Within optB88-vdW//rev-vdW-DF2, the reaction Mo(C6H6)2* → Mo(cyclo[CCHCHCHCHCH])(C6H6)* + H* on Mo(110) precovered with 11.4 O per nm² (cell cross-section 1.75 nm^2) (remark: the same calculation in rev-vdW-DF2 missed its lab check on clean surfaces' barriers; the layer has a lower arrangement that the search missed; the barrier may be too high, as the path starts above the reactants' lowest state; the layer rearranges into a higher form than its reference, and a lower one may exist; it binds differently on the clean surface; the clean surface's cell may differ in width) is found to have an energy of the transition state less that on the clean surface, both relative to the gas of 0.52 eV.
the splitting of surface-bound NH3 into surface-bound NH2 and H on the ruthenium (0001) surface already carrying 1.3 cyclopentadienyl ligands per square nanometer (cell cross-section 1.59 nm^2) was studied in RPBE//rev-vdW-DF2 (remark: the clean surface's cell may differ in width), where its energy of the transition state less that on the clean surface, both relative to the gas equals 0.11 eV.
the reaction RhCp(CO)2* → RhCp(CO)* + CO* on Rh(111) precovered with 1.3 (Cp) per nm² (cell cross-section 1.57 nm^2) was studied in optB88-vdW//rev-vdW-DF2 (remark: the same calculation in rev-vdW-DF2 missed its lab check on clean surfaces' barriers; the clean surface's value is doubtful), where its energy of the transition state less that on the clean surface, both relative to the gas equals -0.04 eV.